| Formula | Space group | System | Theory | Remark | Result |
|---|---|---|---|---|---|
| Cs1 H3 Li2 O3 | P21/m | substitutional P impurity at the O site (site 2 of 3), with 8.33% phosphorus | DD-RSH-CAM | - | theoretical ε(lowest unoccupied) − ε(highest occupied) 3.864 eV; net spin magnetisation per cell 1 μB; highest spin magnetic moment among all atomic sites 0.113 μB |
| Hf2 S5 Sn1 Te1 | P3m1 | neutral S-site vacancy (site 3 of 5), calculated in a cell of 36 atoms | DFT (r2SCAN) | - | N(E) within ~0.4 eV of EF 0.228 states/eV per atom |
| La2NiGaSi2 | Imm2 | (100) surface, 8.3 Å film | vdW-DF3-opt1 | - | WF 3.5 eV |
| Mo3 Nb1 Se4 Te4 | P3m1 | substitutional I impurity at the Te site (site 2 of 4), with 25% iodine | rev-vdW-DF2 | doubtful: the average over energy may be far from the value at the Fermi level itself, and can even change the other way | N(E) within ~0.4 eV of EF 0.234 states/eV per atom |
| In1 Pt4(100) surface | I4/m | slab thickness = 12.5 Å | mBEEF | - | N(E) within ~0.2 eV of EF 0.860 states/eV per atom |
| LaGa3 | C2/m | - | DFT (PBEsol) | - | E_form -0.6 eV/atom |
| Al1 Pt1 U1(10-10) surface | P-62m | slab thickness = 17.8 Å | MACE-MPA-0 (machine-learned potential) | - | surface energy per unit area 1.6 J/m² |
| F6 Hf1 V1 | Fm-3m | substitutional Cl impurity at the F site, with 4.17% chlorine | optB88-vdW | - | net spin magnetisation per cell 12 μB; highest spin magnetic moment among all atomic sites 2.679 μB |
| BaLaAl2O6 | Fm-3m | Sc substituting for La, 1 in 4 | DFT (PBEsol) | - | energy of substitution 1.9 eV |
| Ba1 O8 Sc1 V2 | P-3m1 | neutral O-site vacancy (1-fold site), calculated in a cell of 36 atoms | EV93 | - | N(E) within ~0.4 eV of EF 0.482 states/eV per atom; spin polarisation of the electronic states near the Fermi level -11.71 %; net spin magnetisation per cell 0.750 μB; highest spin magnetic moment among all atomic sites 0.119 μB |
| Ac1 Fe1 O4 Sr1 | I4mm | - | hybrid DFT (HSE06) | - | highest spin magnetic moment among all atomic sites 4.112 μB |
| Pt2 Se3 Te1 | P2/m | two-dimensional structure, 1-layer-thick film | DFT (LDA) | - | CBM depth below vacuum 5.0 eV |
| C1 Ge5 Si6 | Pm | substitutional As impurity at the Ge site (site 2 of 5), on 1 of 20 sublattice sites | DFT (LDA) | - | N(E) within ~0.4 eV of EF 0.093 states/eV per atom |
| Ga2 Nb1 V2 | P4/mbm | substitutional Fe impurity at the vanadium site, on 1 of 12 sublattice sites | PET-OMat-S (machine-learned potential) | - | energy of substitution 0.6 eV |
| BaRu2BP | I4mm | neutral O interstitial, 25-atom cell, from the pure elements | DFT (r2SCAN) | - | energy of formation -3.7 eV |
| TaMo3Se8 | Pmm2 | P substituting for Se (site 3 of 4), 1 in 16 | rVV10 | doubtful: the cells may differ in a second way, such as a distortion that only some of them made, so their differences needn't come from the stated change | N(E) within ~0.4 eV of EF 0.464 states/eV per atom |
| Al1 Ti2 Zn1 | P4/mmm | neutral Ti-site vacancy, calculated in a cell of 32 atoms | DFT (PBEsol) | - | N(E) within ~0.4 eV of EF 0.927 states/eV per atom |
| Ca3ScCu3Au | I4/mmm | - | DFT (r2SCAN) | - | theoretical electronic band gap 0.0 eV |
| Ga2 Ir2 Ta2 Zr1(10-11) surface | R-3m | slab thickness = 7.4 Å | hybrid DFT (HSE06) | - | theoretical electronic band gap 0.0 eV |
| N4 Sc3 Zr2(10-11) surface | R-3m | slab thickness = 5.5 Å | hybrid DFT (HSE06) | - | theoretical electronic band gap 0.0 eV |
| Hf1 S2 Te2 Zr1 | P2/m | two-dimensional structure, 2L | r2SCAN+D3(BJ) | - | cleavage energy 0.4 J/m² |
| Cd5 S4 Te1(100) surface | I-4m2 | slab thickness = 4.2 Å | DFT (PBEsol) | - | surface energy per unit area 0.3 J/m² |
| Cu1 In2 | Fm-3m | - | MS-PBEl | - | N(E) within ~0.4 eV of EF 0.321 states/eV per atom |
| L10 CoPt | P4/mmm | Mn substituting for Co, 12.5% Mn | DFT (r2SCAN) | - | N(E) within ~0.4 eV of EF 0.749 states/eV per atom; spin polarisation of the electronic states near the Fermi level -56.52 %; net spin magnetisation per cell 21.19 μB; highest spin magnetic moment among all atomic sites 3.834 μB |
| Cr1 Ge1 O4 | I41md | - | DFT (PBEsol) | - | c13 170.4 GPa; c33 506.0 GPa; c44 142.3 GPa; highest spin magnetic moment among all atomic sites 1.771 μB; Poisson's ratio νH in the Hill approximation 0.278; aggregate compressional wave velocity VP 8.685 km s⁻¹ |
| LaMn2BSi2 | P4/mmm | N substituting for B, 1 in 4 | PBEsol+DMFT | doubtful: the result may owe much to the strain of another method's geometry | largest local d moment surviving at long times in the paramagnet 2.374 μB; largest instantaneous d-electron local moment 2.860 μB |
| RuTlF6 | R-3m | (11-20) surface, 15.5 Å film | DFT (PBEsol) | - | VBM depth below vacuum 7.7 eV |
| Ag2 Al1 La8 | C2/m | - | DFT (PBEsol) | without LO-TO splitting | highest Γ-point phonon frequency 252 cm⁻¹ |
| vanadium sesquisulfide | P-1 | substitutional Cl impurity at the S site (site 2 of 3), on 1 of 18 sublattice sites | SevenNet-l3i5 (machine-learned potential) | doubtful | energy of substitution 0.0 eV |
| Co2 Cs1 S2(101) surface | I4/mmm | slab thickness = 7.1 Å | DFT (PBEsol) | - | WF 3.4 eV |
| Ti4Ni2O | Fd-3m | Mn substituting for Ni, 1 in 8 | PBEsol+DMFT | - | largest local d moment surviving at long times in the paramagnet 0.920 μB; largest instantaneous d-electron local moment 2.306 μB |
| Al6 Nb1 W1(010) surface | C2/m | slab thickness = 3.9 Å | AM05 | doubtful: it includes the strain energy of another functional's geometry | surface energy per unit area 2.3 J/m² |